Compound	Symmetry	Case	Theory	Remark	Base-10 logarithm of the mass-action constant for pair formation at 100 °C (dilute solution, concentrations per host atom)	Base-10 logarithm of the mass-action constant for pair formation at 400 °C (dilute solution, concentrations per host atom)
ruthenium	P6_3/mmc, no. 194	pair of off-center substitutional F atoms on Ru sites, supercell size: 96 sites	r²SCAN	not checked against measurements; may include binding to the vacancy beside F; the two sharing one site, which wasn't tried, may be lower; only an order of magnitude, with no vibrational entropy	20.5	11.4